amorphous HfO2 with 6.7 OH per nm², 3-hexyne adsorbed, 1.19 nm² cell
functional: transition-state theory on HSE06-D3(BJ)//r2SCAN+rVV10
remark: not checked against measurements; one patch of a glass that a learned potential made
activation energy of non-dissociative desorption at 250 °C (Arrhenius): 0.95 eV
log10 of the rate constant for non-dissociative desorption in s⁻¹ at 150 °C: 5.7
log10 of the rate constant for non-dissociative desorption in s⁻¹ at 250 °C: 7.9
log10 of the rate constant for non-dissociative desorption in s⁻¹ at 350 °C: 9.3
log10 of the rate constant for non-dissociative desorption in s⁻¹ at 450 °C: 10.3

polar orthorhombic (Pca21) ZrO2 with Ga on 6.25% of the cation sites, Sc on 6.25% of the cation sites and compensating vacancies on 3.12% of the O sites, stress-free, one quasi-random Zr28Ga2Sc2O62 cell, single domain, axis 1 the long one and 3 along the polarization as counted from fluorite
functional: r2SCAN
remark: not checked against measurements; the polar phase is strongly distorted; uncertain, as one strain is very soft
piezo coefficient d31: 9.3 pm/V
piezo coefficient d32: -8.1 pm/V
piezo coefficient d15: -2.6 pm/V
piezo coefficient d24: 24.3 pm/V

Pca2_1 ZrO<sub>2</sub> (011) slab in vacuum (5 cation layers), polar axis c, bare
functional: r2SCAN+rVV10
remark: this method missed its lab check; it may have no barrier to the lower form; only metastable
relaxation of the metal-layer spacing d_1,2 compared with the bulk crystal (first layer on the positive side of the polarization): -22.4 %
relaxation of the metal-layer spacing d_2,3 compared with the bulk crystal (first layer on the positive side of the polarization): 10.3 %
relaxation of the metal-layer spacing d_3,4 compared with the bulk crystal (first layer on the positive side of the polarization): 5.0 %
relaxation of the metal-layer spacing d_4,5 compared with the bulk crystal (first layer on the positive side of the polarization): -13.5 %

TiO<sub>2</sub> in its anatase form, (001) film at -3% biaxial strain, space group I41/amd
functional: DD-PBE0 on r2SCAN+rVV10 geometries
remark: not checked against measurements
calculated VBM–CBM gap: 3.9 eV

Si-doped polar orthorhombic (Pca2_1) ZrO<sub>2</sub> with Si on 3.12% of the cation sites and uncompensated vacancies on 3.12% of the O sites, stress-free, one quasi-random Zr31SiO62 cell, single domain, axis 1 the long one and 3 along the polarization as counted from fluorite
functional: r2SCAN
remark: not checked against measurements
piezoelectric constant e<sub>33</sub>: -1.77 C m⁻²
piezoelectric constant e<sub>31</sub>: -1.49 C m⁻²
piezoelectric constant e<sub>32</sub>: -1.36 C m⁻²
piezoelectric constant e<sub>15</sub>: -0.22 C m⁻²
piezoelectric constant e<sub>24</sub>: 1.01 C m⁻²

thermal atomic layer deposition of WSi<sub>2</sub> from WCl<sub>6</sub>, followed by SiHCl<sub>3</sub> and then H<sub>2</sub>, on the Si-terminated (112) surface of tetragonal WSi<sub>2</sub>, doses: 10 Pa for 2 s then 100 Pa for 10 s then 100 Pa for 10 s, with 5 s purges
functional: a mean-field microkinetic model on optB88-vdW//rev-vdW-DF2 (worse than guessing on published processes)
remark: this model missed its lab check; some by-products' volatility is assumed; saturation is unsure, as dense layers rebuild the surface; no growth of WSi2, with solid WCl2 favoured; that may be false, as this functional puts deposition too far uphill
net growth per cycle of silicon at a deposition temperature of 200 °C: 0.00 atoms/nm²
net growth per cycle of tungsten at a deposition temperature of 200 °C: 0.00 atoms/nm²

nitrogen incorporated in place of oxygen in an amorphous oxide of In, Ga and Zn in the atomic ratio 1:3:2, at an O site originally bonded to Ga at 1.85 Å, In at 2.06 Å, In at 2.12 Å, Zn at 2.47 Å
functional: HSE06
remark: a learned potential made the glass; not checked against measurements, and a related check on crystals missed; one site in one model
ΔE for filling V_O with ½N<sub>2</sub> (q = 0 → -1, E<sub>F</sub> = E<sub>CBM</sub>, negative if favorable): 0.27 eV
ΔE for filling V_O with ½N<sub>2</sub> (q = +2 → -1, E<sub>F</sub> = E<sub>CBM</sub>, negative if favorable): -0.91 eV

gaseous Ni(allyl)2, name: bis(allyl)nickel
functional: ωB97X-D3(BJ)
shortest centre–ligand Ni–C bond distance: 1.975 Å
center-to-ligand d<sub>max</sub>(Ni–C): 2.004 Å
allyl-Ni-allyl angle: 180 degrees

*SiCl<sub>3</sub>OH → *SiCl<sub>3</sub> + *OH on the Si-terminated (110) facet of Mo<sub>3</sub>Si
functional: optB88-vdW//rev-vdW-DF2
remark: the same calculation in rev-vdW-DF2 missed its lab check; the barrier may be too low, as DFT didn't follow the whole path; DFT didn't follow the whole path
transition-state energy relative to the adsorbed reactant: 0.30 eV
energy of the activated complex relative to the reactant in the gas phase: -0.38 eV

aqueous Ge(GeH<sub>3</sub>)<sub>2</sub>F-H + HF<sub>2</sub>⁻ reaction (Ge–H scission in a cluster model of Ge), 3 further explicit waters, etchant at 1 mol/L, associative path
functional: r2SCAN-D4/SMD//B3LYP-D4
remark: this method missed its lab check; ωB97M-V's barriers for Ge and SiGe are far above those from measured etch rates
ΔG‡ at 25 °C (maximum rise in G from the reactants or any prior minimum): 100.1 kJ mol⁻¹
log10 of the per-bond transition state theory rate in s⁻¹ at 25 °C in 1 M etchant: -4.7

Na on Ta's site in amorphous Ru37Ta37N26, mean over sites
functional: RPBE on r2SCAN geometries
remark: not checked against measurements; a learned potential made the glass; only 2 sites gave a value; sites were chosen for an easy hop of the host's atom
solute–vacancy binding energy for an adjacent Ta vacancy (positive = attraction): -0.38 eV

CrF⁺ + O + 2e⁻ channel in electron ionization of gaseous CrOF
functional: CCSD(T)//ωB97X-D3(BJ)
remark: not checked against measurements; some of this molecule's thresholds have a large triples correction
thermodynamic energy threshold E<sub>thr</sub> at 0 K: 13.37 eV

clean (111) surface of copper, reaction triazole → C2H2N3* + H* (by N-H scission; triazole = 1,2,4-triazole), 0.88 nm² cell, gas at 10 Pa
functional: transition-state theory on optB88-vdW//r2SCAN+rVV10
remark: r2SCAN+rVV10 missed its lab check on sticking probabilities; assumes that the H is carried off
log10(r<sub>net</sub> / s⁻¹) per site at 150 °C, competing reactions neglected: -1.2
log10(r<sub>net</sub> / s⁻¹) per site at 250 °C, competing reactions neglected: -0.8
log10(r<sub>net</sub> / s⁻¹) per site at 350 °C, competing reactions neglected: -0.5
log10(r<sub>net</sub> / s⁻¹) per site at 450 °C, competing reactions neglected: -0.3

1L-MoS<sub>2</sub>, one impact of a neutral 35 eV Ar atom, incident along the normal, aimed at a point 0.1 Å from the middle of the widest gap between the top atoms, on a line that passes 1.73 Å from S at the top and 1.87 Å from S at the top, slab at 0 K, depths below the host's highest atom, negative above it
functional: r2SCAN molecular dynamics
remark: one trajectory, not a mean
E<sub>k</sub>(projectile) at t = 37.4 fs: 9.25 eV
E<sub>k</sub>(projectile) at t = 70.7 fs: 0.64 eV
E<sub>k</sub>(projectile) at t = 159.7 fs: 3.09 eV
E<sub>k</sub>(projectile) at t = 198 fs: 8.58 eV
E<sub>k</sub>(projectile) at t = 217.9 fs: 9.06 eV

gaseous n-C4F9, name: nonafluorobutyl radical
functional: binary-encounter-Bethe (BEB) theory on Hartree-Fock orbitals with an ωB97M-V threshold
remark: not checked against measurements
electron-impact ionisation rate coefficient for Maxwellian electrons at kT = 2 eV: 4e-17 m³/s
electron-impact ionisation rate coefficient for Maxwellian electrons at kT = 3 eV: 4.2e-16 m³/s
electron-impact ionisation rate coefficient for Maxwellian electrons at kT = 5 eV: 4.5e-15 m³/s
electron-impact ionisation rate coefficient for Maxwellian electrons at kT = 10 eV: 4.1e-14 m³/s

C vacancy near the SiO<sub>2</sub>/4H-SiC interface, with SiO<sub>2</sub> on both polar faces, 0.6 Å into the 4H-SiC from interface 2, the C face, (000-1), of 4H-SiC against SiO2, at a site bonded to 4 Si
functional: HSE06
remark: one site in one model; the defect moves or rebonds away from this site; this method missed its lab check; includes rebonding
ε<sub>vert</sub>(+1 → 0) − E<sub>VBM</sub> of 4H-SiC: 3.38 eV
E(q = 0, geometry of q = +1) − E(q = 0, relaxed geometry): 1.47 eV
ε<sub>vert</sub>(0 → +1) − E<sub>VBM</sub> of 4H-SiC: 0.47 eV
E(q = +1, geometry of q = 0) − E(q = +1, relaxed geometry): 1.45 eV
ΔQ (+1/0): 16.3 amu^½ Å

Si (Fd-3m), coherent twin boundary on (111), with 10×10²⁰ free electrons per cm³
functional: PBEsol on r2SCAN geometries
remark: not checked against measurements
fault energy per unit area: 19.8 mJ/m²

Ir(111) surface carrying 5.2 adsorbed hydrogen atoms per nm², with no termination before adsorption, removal of one surface atom as IrH(g), 0.76 nm² cell
functional: rev-vdW-DF2//r2SCAN+rVV10
remark: not checked against measurements; an upper bound
energy cost of removal at the easiest site found, with any ligands abstracted from the surface: 8.58 eV

wurtzite indium(III) nitride (P6<sub>3</sub>mc), Cu<sub>i</sub>, with the pure elements as reservoirs
functional: HSE06
remark: an unsure finite-size correction; a lower state may be missing; not checked against measurements
defect formation energy with E<sub>F</sub> halfway between the VBM and CBM: 1.21 eV
defect charge state q (E<sub>F</sub> at midgap): 1 e
formation energy E<sub>f</sub> of the defect with charge +1 for a Fermi level at the top of the valence band: 0.87 eV

a shorted capacitor of wurtzite Al0.67Sc0.33N (0001) between N-ended WN(0001) electrodes, 8 cation planes thick, ordered alloy with zigzag chains of the rarer cation, NiAs-type WN strained to fit the film, abrupt single-domain model, at the interface that the polarization points toward
functional: r2SCAN+rVV10
remark: not checked against measurements; an electrode reconstructed
Al(film)–N(electrode) contacts per unit interface area: 7.2 per nm²
minimum distance between Al in the film and N in the electrode: 2.04 Å
⟨d⟩ of Al(film)–N(electrode) contacts: 2.05 Å
Sc(film)–N(electrode) contacts per unit interface area: 7.2 per nm²
minimum distance between Sc in the film and N in the electrode: 2.28 Å
⟨d⟩ of Sc(film)–N(electrode) contacts: 2.31 Å

InGaZnO<sub>4</sub> (indium gallium zinc oxide) (P2/m), N<sub>O</sub>-v<sub>Ga</sub>, with its cations ordered, in its lowest form at each charge
functional: DD-r2SCAN
remark: the pair may not be bound; the supercell may bias an open shell's anisotropy; not checked against measurements
lowest of the three principal elastic dipole components, charge -3, Fermi level pinned to the VBM (positive = lattice dilation): 3.5 eV
middle eigenvalue of the elastic dipole tensor, charge state -3, E<sub>F</sub> at the valence band maximum (positive for lattice expansion): 13.0 eV
largest principal value of the elastic dipole tensor in charge state -3 with the Fermi level at the VBM (positive for lattice expansion): 20.7 eV

the aqueous cleavage of the Si-N bond of Si(NH2)(OH)2-N(SiH3)2 (a cluster model of silicon nitride) by water (helped by H3PO4), 3 further explicit waters, etchant at 1 mol/L, associative path
functional: ωB97M-V/C-PCM//B3LYP-D4
remark: this method missed its lab check; the change with temperature is unreliable; ωB97M-V's Si-N barriers are far below those from measured etch rates
log10 of the per-bond transition state theory rate in s⁻¹ at 80 °C in 1 M etchant: 7.2
log10 of the per-bond transition state theory rate in s⁻¹ at 160 °C in 1 M etchant: 6.2

gas-phase dissociative electron attachment e⁻ + iPr → CMe2 + H⁻, parent molecule: isopropyl radical
functional: CCSD(T)//ωB97X-D3(BJ)
remark: not checked against measurements; a ground state's spin is unsure
thermodynamic energy threshold E<sub>thr</sub> at 0 K: 3.66 eV

a-InGaZnO (In:Ga:Zn = 3:1:2), Zn atom (bonded to 4 O; 3.67 Å from the defect) at an O vacancy holding one H (charge -1; as H on metal; the missing O was bonded to 3 In; nearest metals In at 1.5 Å, In at 2.2 Å, Ga at 2.5 Å, In at 2.7 Å and In at 3.5 Å)
functional: LAK on r2SCAN geometries
remark: such values missed their lab check; a learned potential made the glass; it may ionize in a larger cell; metals trap two of the electrons, and in HSE06 such forms are almost never as stable as charge +1; includes a lasting rearrangement of the glass
nuclear quadrupole coupling constant C_Q of ⁶⁷Zn: -12.7 MHz

beta-gallia (C2/m), Ca<sub>Ga</sub>-H<sub>i</sub>, charge 0, at a 6-fold site of Ga, C1 symmetry, local vibrational mode: the highest of 3, mainly a stretch of O-H
functional: r2SCAN
kinetic energy distribution (KED) fraction for the H atom in the defect: 0.93
fractional contribution to the kinetic energy of the mode from one oxygen atom located 1.00 Å from the defect hydrogen: 0.06

an isolated pair of neutral Al and Rb atoms, lowest electronic state found, head-on collision, by centre-of-mass energy
functional: scalar-relativistic MP2
remark: not checked against measurements
distance of closest approach r<sub>0</sub> at E = 1 eV: 2.406 Å
distance of closest approach r<sub>0</sub> at E = 3 eV: 2.081 Å
distance of closest approach r<sub>0</sub> at E = 10 eV: 1.681 Å
distance of closest approach r<sub>0</sub> at E = 30 eV: 1.353 Å
distance of closest approach r<sub>0</sub> at E = 100 eV: 1.014 Å
distance of closest approach r<sub>0</sub> at E = 300 eV: 0.729 Å

clean (110) surface of tungsten, reaction AlMe3 → C3H8Al* + H* (by C-H scission; AlMe3 = trimethylaluminium) at a full inhibitor layer of butanethiol (bound by BuSH → C4H9* + S* + ½ H2; 2.7 per nm²), 1.48 nm² cell
functional: optB88-vdW//r2SCAN+rVV10
remark: not checked against measurements; the inhibitors move aside, over an unknown barrier
transition-state energy relative to the separated reactants: 0.35 eV
ΔE‡ (from the adsorbed state): 1.38 eV
ΔE‡ shift of the TS level by the inhibitor (inhibited − uninhibited, best site on each): 1.57 eV

4-layer stack of H-MoTe2 in AbA BaB AcA CaC stacking, sites lettered from the bottom, anions in capitals
functional: HSE06 on r2SCAN+rVV10 geometries
remark: not checked against measurements
share of the CBM partial charge density in layer 1 from the bottom: 23 %
share of the CBM partial charge density in layer 2 from the bottom: 42 %
share of the CBM partial charge density in layer 3 from the bottom: 25 %
share of the CBM partial charge density in layer 4 from the bottom: 10 %

B<sub>6</sub>Co<sub>23</sub> (Fm-3m)
functional: RPBE//rev-vdW-DF2
remark: a lower electronic state may exist; only collinear orders in a small cell were searched
total magnetic moment per formula unit: 28.43 Bohr magnetons
maximum atomic magnetic moment μ<sub>max</sub>: 1.93 Bohr magnetons

gaseous WCp(NO), name: (cyclopentadienyl)(nitrosyl)tungsten
functional: ωB97M-V//ωB97X-D3(BJ)
remark: a ground state's spin is unsure; spin-contaminated
proportion of W 5d character in the vertically ionised molecular orbital: 37 %
proportion of O 2p character in the vertically ionised molecular orbital: 24 %
proportion of C 2p character in the vertically ionised molecular orbital: 19 %
proportion of N 2p character in the vertically ionised molecular orbital: 15 %
contribution from outside the free atoms' occupied shells to the orbital emptied by vertical ionisation: 6 %
root-mean-square (RMS) radius of the orbital from which the electron is removed in vertical ionization: 2.0 Å

GaF<sub>3</sub>(01-12) surface at its five-coordinated site, reaction Ga(acac)2* + F* + Hacac(g) → Ga(acac)3* + HF(g) at a top Ga atom (originally bonded to 5 F), 2.01 nm² cell
functional: RPBE//r2SCAN+rVV10
remark: not checked against measurements; a state may be metastable
energy change on ligand uptake: 1.57 eV

the reaction CH3CHCH* → CH3CCH* + H* on Co/Si-terminated CoSi2(110)
functional: harmonic transition-state theory on r2SCAN+rVV10//rev-vdW-DF2
remark: the same calculation in rev-vdW-DF2 missed its lab check on barriers
log10 of the rate constant of the forward reaction in s⁻¹ at 200 °C: 6.5
log10 of the rate constant of the forward reaction in s⁻¹ at 300 °C: 7.5
log10 of the rate constant of the forward reaction in s⁻¹ at 400 °C: 8.3
log10(k<sub>rev</sub>/s⁻¹) at 300 °C, per site at unit coverages: 6.2